Computed values

With BEEF-vdW on rev-vdW-DF2 geometries, we obtain for an ordered monolayer of the aminosilane C10H17NSi (O-H* + R-SiMe2(NMe2) → O-SiMe2R* + HNMe2, R = phenyl) on hydroxylated wurtzite ZnO(0001), with 5.6 bridging OH per nm² (remark: this kind of calculation missed its lab check; the polar slab has an unscreened field; at one density or more, includes a rearrangement of the surface) a surface coverage giving the lowest energy per molecule, out of 2.22 and 2.77 of 2.22 molecules/nm².

With r2SCAN+rVV10 on rev-vdW-DF2 geometries, we obtain for an ordered monolayer of the amine C10H6F17N (R-NH2 → RNH2*, R = 1H,1H,2H,2H-perfluorodecyl) on bare Rh(111) (remark: this kind of calculation missed its lab check) a grafting density σ with minimum energy per molecule (σ = 2.3, 2.68 or 3.22) of 2.30 molecules/nm².

With BEEF-vdW on rev-vdW-DF2 geometries, we obtain for an ordered monolayer of the thiol C12H10S (R-SH → RS* + ½ H2, R = biphenyl-4-yl) on uncoated NiAl(110) substrate (remark: this kind of calculation missed its lab check) a surface coverage giving the lowest energy per molecule, out of 3.46 and 4.33 of 4.33 molecules/nm².

Calculations on an ordered monolayer of the phosphonic acid C10H6F17O3P (R-PO(OH)2 → RPO3H* + H*, R = 1H,1H,2H,2H-perfluorodecyl, H* on a surface anion) on uncoated MgO(100) substrate with BEEF-vdW on rev-vdW-DF2 geometries (remark: this kind of calculation missed its lab check; at one density or more, protons moved, so the layer isn't quite the equation's product; at one density or more, the molecules pull a cation off the surface, and may etch it) yield a grafting density σ with minimum energy per molecule (σ = 2.84, 3.25 or 3.79) of 3.79 molecules/nm².

Calculations on an ordered monolayer of the phosphonic acid C11H26NO3P (R-PO(OH)2 → RPO3H* + ½ H2, R = 11-aminoundecyl) on clean Ag(111) with r2SCAN+rVV10 on rev-vdW-DF2 geometries (remark: this kind of calculation missed its lab check) yield a grafting density σ with minimum energy per molecule (σ = 3.47, 3.97 or 4.63) of 3.97 molecules/nm².

Calculations on an ordered monolayer of the phosphonic acid C18H39O3P (R-PO(OH)2 → RPO3H* + ½ H2, R = octadecyl) on bare θ-TaN(0001), ending in Ta with r2SCAN+rVV10 on rev-vdW-DF2 geometries (remark: this kind of calculation missed its lab check; at one density or more, a head's P has sunk onto the metal, so it's no plain phosphonate; at one density or more, a packing that reacted further is lower, so the layer may not last; at one density or more, a proton has passed between the heads, so the equation gives their average form) yield a grafting density σ with minimum energy per molecule (σ = 3.36, 3.84 or 4.48) of 3.84 molecules/nm².

With optB88-vdW on rev-vdW-DF2 geometries, we obtain for an ordered monolayer of the carboxylic acid C12H22O2 (R-COOH → RCOO* + ½ H2, R = undec-10-enyl) on uncoated TiN(100) substrate (remark: this kind of calculation missed its lab check) a grafting density σ with minimum energy per molecule (σ = 3.2, 3.74 or 4.48) of 4.48 molecules/nm².

With r2SCAN+rVV10 on rev-vdW-DF2 geometries, we obtain for an ordered monolayer of the carboxylic acid C5H10O2 (R-COOH → RCOO* + H*, R = butyl, H* on a surface anion) on bare α-Al2O3(1-102) slab (remark: this kind of calculation missed its lab check) a surface coverage giving the lowest energy per molecule, out of 2.74 and 4.11 of 4.11 molecules/nm².

Calculations on an ordered monolayer of the carboxylic acid C7H5F9O2 (R-COOH → RCOO* + ½ H2, R = 1H,1H,2H,2H-perfluorohexyl) on clean Al(111) with r2SCAN+rVV10 on rev-vdW-DF2 geometries (remark: this kind of calculation missed its lab check) yield a grafting density σ with minimum energy per molecule (σ = 2.42, 2.9 or 3.63) of 3.63 molecules/nm².

With optB88-vdW on rev-vdW-DF2 geometries, we obtain for an ordered monolayer of the sulfonic acid C6H6O3S (R-SO3H → RSO3* + H*, R = phenyl, H* on a surface anion) on uncoated AlN(10-10) substrate (remark: this kind of calculation missed its lab check) a grafting density σ with minimum energy per molecule (σ = 2.59, 3.24 or 4.32) of 3.24 molecules/nm².

With BEEF-vdW on rev-vdW-DF2 geometries, we obtain for an ordered monolayer of the phosphonic acid C11H26NO3P (R-PO(OH)2 → RPO3H* + H*, R = 11-aminoundecyl, H* on a surface anion) on uncoated rutile-phase TiO2(110) (remark: this kind of calculation missed its lab check; sensitive to the slab's thickness; at one density or more, not every molecule is bonded to the surface; at one density or more, protons moved, so the layer isn't quite the equation's product) a grafting density σ with minimum energy per molecule (σ = 2.61, 3.49 or 5.23) of 2.61 molecules/nm².

Calculations on an ordered monolayer of the thiol C11H25NS (R-SH → RS* + H*, R = 11-aminoundecyl, H* on a surface anion) on uncoated GaN(10-10) substrate with BEEF-vdW on rev-vdW-DF2 geometries (remark: this kind of calculation missed its lab check) yield a grafting density σ with minimum energy per molecule (σ = 2.43, 3.04 or 4.06) of 3.04 molecules/nm².

Calculations on an ordered monolayer of the carboxylic acid C3H6O2 (R-COOH → RCOO* + ½ H2, R = ethyl) on uncoated RuAl(110) substrate with r2SCAN+rVV10 on rev-vdW-DF2 geometries (remark: this kind of calculation missed its lab check; r2SCAN+rVV10's magnetism here may be an artefact) yield a grafting density σ with minimum energy per molecule (σ = 3.19, 3.99 or 5.32) of 5.32 molecules/nm².

Calculations on an ordered monolayer of the carboxylic acid C8H8O2 (R-COOH → RCOO* + ½ H2, R = benzyl) on clean Ru(0001) with r2SCAN+rVV10 on rev-vdW-DF2 geometries (remark: this kind of calculation missed its lab check) yield a grafting density σ with minimum energy per molecule (σ = 3.17, 3.97 or 4.54) of 3.97 molecules/nm².

Calculations on an ordered monolayer of the thiol C11H24OS (R-SH → RS* + ½ H2, R = 11-hydroxyundecyl) on bare Ni(111) with optB88-vdW on rev-vdW-DF2 geometries (remark: this kind of calculation missed its lab check) yield a grafting density σ with minimum energy per molecule (σ = 3.85, 4.81 or 5.5) of 5.50 molecules/nm².